{"formula": "Er2Fe3Si5", "sg": "P4/mnc", "xc": "DFT-r2SCAN", "⟨q_Bader⟩(Er) [e]": 1.54, "⟨q_Bader⟩(Fe) [e]": -0.43, "⟨q_Bader⟩(Si) [e]": -0.36}
{"formula": "orthorhombic UCr6P4", "sg": "Pmmn", "xc": "DFT-r2SCAN", "⟨q_Bader⟩(U) [e]": 1.46, "⟨q_Bader⟩(Cr) [e]": 0.71, "⟨q_Bader⟩(P) [e]": -1.43}
{"formula": "rhombohedral BaZrSb2", "sg": "R-3m", "xc": "r2SCAN+rVV10", "⟨q_Bader⟩(Ba) [e]": 1.23, "⟨q_Bader⟩(Zr) [e]": 1.60, "⟨q_Bader⟩(Sb) [e]": -1.42}
{"formula": "monoclinic Sc6As2SeS3", "sg": "C2/m", "xc": "DFT-r2SCAN", "⟨q_Bader⟩(Sc) [e]": 1.64, "⟨q_Bader⟩(As) [e]": -1.79, "⟨q_Bader⟩(Se) [e]": -1.44, "⟨q_Bader⟩(S) [e]": -1.61}
{"formula": "rhombohedral La8GeSb3Te4", "sg": "R-3m", "xc": "r2SCAN+rVV10", "⟨q_Bader⟩(La) [e]": 1.56, "⟨q_Bader⟩(Ge) [e]": -1.94, "⟨q_Bader⟩(Sb) [e]": -1.69, "⟨q_Bader⟩(Te) [e]": -1.37}
{"formula": "monoclinic HfS2I2", "sg": "C2/m", "xc": "r2SCAN+rVV10", "⟨q_Bader⟩(Hf) [e]": 2.07, "⟨q_Bader⟩(S) [e]": -0.51, "⟨q_Bader⟩(I) [e]": -0.53}
{"formula": "trigonal Rh2Pt", "sg": "P-3m1", "xc": "DFT-r2SCAN", "⟨q_Bader⟩(Rh) [e]": 0.08, "⟨q_Bader⟩(Pt) [e]": -0.16}
{"formula": "orthorhombic BaPtGe2", "sg": "Cmcm", "xc": "DFT-r2SCAN", "⟨q_Bader⟩(Ba) [e]": 1.27, "⟨q_Bader⟩(Pt) [e]": -1.09, "⟨q_Bader⟩(Ge) [e]": -0.09}
{"formula": "tetragonal La2CuGa3Al4", "sg": "P-4m2", "xc": "DFT-r2SCAN", "⟨q_Bader⟩(La) [e]": 1.40, "⟨q_Bader⟩(Cu) [e]": -1.25, "⟨q_Bader⟩(Ga) [e]": -1.88, "⟨q_Bader⟩(Al) [e]": 1.03}
{"formula": "tetragonal Ag2AlAsSe4", "sg": "I-4", "xc": "r2SCAN+rVV10", "⟨q_Bader⟩(Ag) [e]": 0.34, "⟨q_Bader⟩(Al) [e]": 2.21, "⟨q_Bader⟩(As) [e]": 0.65, "⟨q_Bader⟩(Se) [e]": -0.88}
{"formula": "orthorhombic Sr2Pt2In", "sg": "Immm", "xc": "DFT-r2SCAN", "⟨q_Bader⟩(Sr) [e]": 1.34, "⟨q_Bader⟩(Pt) [e]": -1.36, "⟨q_Bader⟩(In) [e]": 0.03}
{"formula": "TaAsO4", "sg": "C2/m", "xc": "r2SCAN+rVV10", "⟨q_Bader⟩(Ta) [e]": 3.03, "⟨q_Bader⟩(As) [e]": 1.85, "⟨q_Bader⟩(O) [e]": -1.22}